HSE06 gives the complex formed by a substitutional S impurity at the N site and the N vacancy in c-BN (charge +1, spin 1/2, about Cs symmetry, nucleus: B with 4 N at 1.55 to 1.57 Å, 2.45 Å from the atom with the most spin, mean of 2 alike) (remark: a lower, rearranged state exists) a nuclear quadrupole coupling constant of ¹¹B of 0.26 MHz, an asymmetry parameter of the electric-field-gradient (EFG) tensor of 0.63, a N↑ − N↓ in the atom's Voronoi cell of 0.009 electrons, a s contribution to the site's PAW-sphere spin magnetisation of 0.002 electrons and an atomic p spin population ρp (PAW sphere) of 0.005 electrons.